r²SCAN gives perovskite-type Rh<sub>3</sub>LuB a DOS at E<sub>F</sub> of 0.62 per eV per atom. r2SCAN+rVV10 gives Ca2SnTe4 (space group Pnma) a calculated bandgap energy of 1.2 eV. r²SCAN gives TiYP<sub>2</sub> (space group R-3m, #166) a maximum ρλ over the transport axes of 18.1 ×10⁻¹⁶ Ω m². r2SCAN+rVV10 gives Rb<sub>3</sub>Ge<sub>2</sub>I<sub>7</sub> (space group I4/mmm, #139) a principal component of the electric field gradient at the germanium site of 0.082 ×10²¹ V/m², an EFG asymmetry parameter η at the Ge site of 0.00, an unsigned quadrupole coupling constant (QCC) of Ge of 0.387 MHz and a highest ν<sub>NQR</sub>(Ge) of 0.064 MHz. r²SCAN gives Ti4As3 (space group I-43d) an average partial charge on titanium by Bader partitioning of 1.23 e and an average partial charge on arsenic by Bader partitioning of -1.64 e. r²SCAN predicts that Ti2PtAl (space group Immm) has a CIE 1976 lightness of 77, an a* value of -2, a CIELAB yellow-blue coordinate b* of 0.00 and a chroma C* of 2. HSE gives NbK<sub>2</sub>O<sub>2</sub>F<sub>3</sub> (space group Pnma, #62) a calculated minimum vertical gap between the valence and conduction bands of 4.75 eV and a calculated energy gap including spin-orbit interaction of 4.75 eV. r²SCAN predicts that Hf2CrIn (space group P4/mmm) has an imaginary part of the interband dielectric function at 3 eV of 25 and an imaginary part of the interband dielectric function at 5 eV of 11. r2SCAN+U predicts that CoV2O6 (space group C2/c) has a m<sub>e</sub>* (DOS) of 6.3 m0, a 300 K effective density of conduction-band states N<sub>C</sub> of 4e+20 cm^-3, a ΔE to next CB (same spin) of 0.00 eV, a separation between E<sub>c</sub>↑ and E<sub>c</sub>↓ of 0.03 eV, an effective hole mass of 9.2 m0 and a valence-band density-of-states effective mass of 8.4 m0. r²SCAN predicts that Pt<sub>7</sub>Pd<sub>2</sub>CaSr<sub>2</sub> (space group R-3m, #166) has a formation enthalpy of -0.8 eV per atom. r2SCAN+rVV10 gives TiCrTe<sub>4</sub> (space group C2/m, #12) a 46 component of the elastic stiffness tensor in Voigt notation of -8.5 GPa. r2SCAN+rVV10 predicts that NpCu<sub>2</sub>Cs<sub>3</sub>Br<sub>9</sub> (space group C2/m, #12) has a minimum copper–bromine bond distance d<sub>min</sub> of 2.50 Å, a minimum neptunium–bromine bond distance d<sub>min</sub> of 2.81 Å and a minimum cesium–bromine bond distance d<sub>min</sub> of 3.66 Å.